First-principles data

pristine monoclinic HfO2(001), Cl atom (in Cl4Ta; bonded to Ta, and to Hf of the surface; one of 2 alike) of reacted TaCl5 (split into Cl4Ta (on Hf and O) and Cl (on Hf)), at a coverage of 0.95/nm² / r²SCAN+rVV10 (remark: the surface is metastable, as it has a lower form; other products may be lower) / d_Cl-Ta 2.48 Å / adsorbate–surface Cl–Hf bond length 2.57 Å / height relative to the topmost heavy atom of the surface before adsorption 1.8 Å
bare (110)-oriented tantalum surface, Cl atom (in Cl4Ta; bonded to Ta, and to 2 Ta of the surface; one of 2 alike) of the adsorbed product of the step TaCl5 → TaCl4* + Cl*, at a coverage of 0.81/nm² / r²SCAN+rVV10 (remark: the product may have lower forms) / d_Cl-Ta 2.51 Å / smallest r(Cl–Ta) to a substrate atom 2.64 Å / distance from Cl to the farthest surface Ta atom bonded to it 2.73 Å / height relative to the topmost heavy atom of the surface before adsorption 2.4 Å